Simulation summary

ωB97X-D3(BJ) predicts that the gas-phase silylation reaction AlH(CH3)2 + SiH2Cl2 → Al(SiHCl2)(CH3)2 + H2 has an activation entropy at 298 K and 1 bar (from separated reactants, singlet path) of -165.9 J/(mol K) and a zero-point contribution to the activation enthalpy (from separated reactants, singlet path) of 2.2 kJ/mol.

ωB97X-D3(BJ) predicts that the gas-phase ligand exchange Cu(dmap)2 + SiH2Cl2 → Cu(dmap)Cl + SiH2ClOCH(CH2N(CH3)2)(CH3) (dmap: 1-dimethylamino-2-propoxide) has an activation entropy at 298 K and 1 bar (from separated reactants, doublet path) of -201.3 J/(mol K) and a zero-point contribution to the activation enthalpy (from separated reactants, doublet path) of 9.4 kJ/mol.